Simulation summary

Task: estimate the HSE06 (partly with r²SCAN force constants) + T-matrix and Boltzmann transport result for a C dopant on an As site in As1 Ga1 (charge -1, no free-carrier scattering, 1e20 defects/cm³) (remark: the same calculation in r2SCAN missed its lab check on dopants that give free carriers; the defect's scattering is probably a little low).
Answer: reduction of the lattice thermal conductivity at 300 K 29 % and added thermal resistivity at 300 K 8.8 m K/kW

Task: estimate the HSE06 (partly with r²SCAN force constants) + T-matrix and Boltzmann transport result for a Zr dopant on a B site in zinc-blende BN (charge +1, no free-carrier scattering, 1e20 defects/cm³) (remark: the same calculation in r2SCAN missed its lab check on dopants that give free carriers; the defect's scattering is probably a little low; from a small supercell, whose images affect the defect strongly).
Answer: reduction of the lattice thermal conductivity at 300 K 68 % and added thermal resistivity at 300 K 2.4 m K/kW